Simulation summary

crystal  space group  case  functional  remark  result
Al6NP4As  Pm, no. 6  neutral N_P defect (site 1 of 4), 24-atom cell  HSE06 hybrid DFT  -  computed widest DOS gap near the Fermi level EF 0.798 eV; computed energy of the lowest unoccupied state relative to the highest occupied state 0.798 eV
indium(III) telluride  Cm, no. 8  Sb_Te defect (3-fold site), 1 in 21  DFT-LDA  doubtful: it includes the strain energy of another functional's geometry  substitutional energy 0.63 eV